We ran PET-OMat-S (machine-learned potential) on cubic Ni(001) surface (Fm-3m) (d_slab = 10.6 Å) and found that its surface energy is 2.44 J/m². In the lab, Ni (Fm-3m) shows a mean surface energy of 1.94 J/m² (at melting point, in vacuum, zero creep).

We ran RPBE on the (11-20) surface of Ga3As2Sb (P3m1) (4.1 Å film) and found that its surface energy is 0.31 J/m².

We ran PET-OMAD-S (machine-learned potential) on rhombohedral Cd2STe(11-20) surface (R3m) (d_slab = 8.9 Å) and found that its surface energy is 0.23 J/m².

We ran PET-OMat-S (machine-learned potential) on hexagonal Ti3Se4(0001) surface (P6_3/m) (d_slab = 5.3 Å) and found that its surface energy is 0.67 J/m².

We ran PET-OMAD-S+D3(BJ) (machine-learned potential) on orthorhombic CsCNS(100) surface (Pnma) (d_slab = 4.1 Å) and found that its surface energy is 0.20 J/m².

When NaTl-type ZnLi(111) surface (Fd-3m) (d_slab = 17.8 Å) is calculated with PBE+D3(BJ) (remark: doubtful: it includes the strain energy of another functional's geometry), the surface energy is 1.06 J/m².

We ran PBEsol on alpha-CsCl(110) surface (Pm-3m) (d_slab = 8.6 Å) and found that its surface energy is 0.17 J/m².

When tetragonal NiMo(110) surface (P4/mmm) (d_slab = 9.2 Å) is calculated with PBEsol, the surface energy is 2.87 J/m².